[HSE06 on r2SCAN geometries] amorphous In-Zn-O with In:Zn = 1:3, Zn atom (bonded to 4 O at 1.95 to 2.09 Å), pristine, quenched model 1 (remark: such values missed their lab check; a learned potential made the glass): quadrupole coupling C_Q of ⁶⁷Zn = 22.4 MHz
[HSE06 on r2SCAN geometries] low-density a-InGaZnO4 (ρ = 4.75 g/cm³), Zn atom (bonded to 4 O; 2.93 Å from the defect) at interstitial H (charge -1; as a hydroxyl; nearest metals Ga at 2.3 Å, Zn at 2.4 Å, In at 2.6 Å, Zn at 2.9 Å and In at 3.0 Å) (remark: such values missed their lab check; a learned potential made the glass; metals trap two of the electrons, and in HSE06 such forms are almost never as stable as charge +1; the sign means little, as η is near 1): quadrupole coupling C_Q of ⁶⁷Zn = 9.2 MHz
[HSE06 on r2SCAN geometries] amorphous Ga-Zn oxide (Ga:Zn = 1:1), Zn atom (bonded to 4 O; 3.83 Å from the defect) at an O vacancy (charge 0; the missing O was bonded to 2 Ga and 2 Zn; nearest metals Ga at 1.4 Å, Ga at 1.6 Å, Zn at 2.3 Å, Zn at 2.8 Å and Zn at 2.9 Å) (remark: such values missed their lab check; a learned potential made the glass): quadrupole coupling C_Q of ⁶⁷Zn = -18.0 MHz
[LAK on r2SCAN geometries] amorphous In-Ga-Zn oxide (In:Ga:Zn = 1:4:1), Zn atom (bonded to 5 O; 3.13 Å from the defect) at an O vacancy (charge 0; the missing O was bonded to 3 Ga; nearest metals Ga at 1.5 Å, Ga at 1.7 Å, Ga at 2.3 Å, Ga at 3.1 Å and Zn at 3.1 Å) (remark: such values missed their lab check; a learned potential made the glass): quadrupole coupling C_Q of ⁶⁷Zn = 13.6 MHz
[HSE06 on r2SCAN geometries] amorphous In-Ga-Zn oxide (In:Ga:Zn = 1:1:4), Zn atom (bonded to 4 O; 2.99 Å from the defect) at an O vacancy (charge 0; the missing O was bonded to 2 In and 2 Zn; nearest metals In at 1.8 Å, In at 2.2 Å, Zn at 2.4 Å, Zn at 3.0 Å and Zn at 3.4 Å) (remark: such values missed their lab check; a learned potential made the glass; it may ionize in a larger cell): quadrupole coupling C_Q of ⁶⁷Zn = -24.1 MHz
[r2SCAN] amorphous Ga-Zn-O with Ga:Zn = 1:5, Zn atom (bonded to 3 O and 1 H; to 4 O without the defect; 1.75 Å from the defect) at interstitial H (charge -1; as H on metal; nearest metals Zn at 1.6 Å, Zn at 1.7 Å, Zn at 2.2 Å, Zn at 2.8 Å and Zn at 3.2 Å) (remark: such values missed their lab check; a learned potential made the glass; usually not the lowest form at this charge; includes a lasting rearrangement of the glass): quadrupole coupling C_Q of ⁶⁷Zn = 21.8 MHz, field-gradient asymmetry η = 0.46
[r2SCAN] non-crystalline In–Ga–Zn oxide with [In]:[Ga]:[Zn] = 1:1:2, Zn atom (bonded to 4 O; to 3 O without the defect; 3.30 Å from the defect) at an O vacancy (charge +2; the missing O was bonded to 2 Ga and 1 Zn; nearest metals Ga at 1.7 Å, Zn at 1.9 Å, Ga at 1.9 Å, Zn at 3.3 Å and In at 3.3 Å) (remark: such values missed their lab check; a learned potential made the glass; the structure isn't a minimum in HSE06; includes a lasting rearrangement of the glass): quadrupole coupling C_Q of ⁶⁷Zn = 11.1 MHz, field-gradient asymmetry η = 0.38
[r2SCAN] non-crystalline In–Ga–Zn oxide with [In]:[Ga]:[Zn] = 1:2:1, Zn atom (neighbours O at 1.96, 2.00 and 2.00 Å; H at 1.64 Å; nearest metal Zn at 2.89 Å; 1.64 Å from the defect) at an O vacancy holding two H (charge 0; as two H on metals; the missing O was bonded to 1 Ga and 3 Zn; nearest metals Zn at 1.7 Å, Zn at 1.9 Å, Zn at 1.9 Å, Ga at 2.4 Å and In at 3.5 Å) (remark: such values missed their lab check; a learned potential made the glass; includes a lasting rearrangement of the glass): quadrupole coupling C_Q of ⁶⁷Zn = 16.8 MHz, field-gradient asymmetry η = 0.81